| formula | method | remark | E_ads (vs. isolated atom, negative = bound) [eV] |
|---|---|---|---|
| single Ru adatom on the W(110) surface whose outermost layer is one-quarter Sb | RPBE | the same calculation in r2SCAN+rVV10 missed its lab check on metal adatoms; the adatom is metastable, as it's lower once it enters or rearranges the surface; the adatom is partly embedded, or the surface buckles under it; the added element's arrangement is assumed | -5.344 |
| Au adatom on Cu(100) | r2SCAN+rVV10 | this method missed its lab check on metal adatoms | -3.777 |
| Ir adatom on Rh(110) | GGA-PBEsol | the same calculation in r2SCAN+rVV10 missed its lab check on metal adatoms; functionals disagree on its spin | -7.211 |
| isolated Ru adatom on one Cu layer pseudomorphic with Co(0001) | r2SCAN+rVV10 | this method missed its lab check on metal adatoms; the added element's arrangement is assumed | -3.655 |
| a single Co adatom on one layer of pseudomorphic Ti on Ta(110) | GGA-PBEsol | the same calculation in r2SCAN+rVV10 missed its lab check on metal adatoms; functionals disagree on its spin; the added element's arrangement is assumed | -5.515 |
| one Ir adatom on strained Ru(0001) (εxx = εyy = +3%) | GGA-PBEsol | the same calculation in r2SCAN+rVV10 missed its lab check on metal adatoms | -7.243 |
| single Ru adatom on the Mo(110) surface whose outermost layer is one-quarter Sn | GGA-PBEsol | the same calculation in r2SCAN+rVV10 missed its lab check on metal adatoms; the added element's arrangement is assumed | -6.355 |
| individual Cu adatom on Ir(111) in the presence of 0.25 ML of coadsorbed Cl | GGA-PBEsol | the same calculation in r2SCAN+rVV10 missed its lab check on metal adatoms; the adatom is metastable, as it's lower once it enters or rearranges the surface; the added element's arrangement is assumed | -4.038 |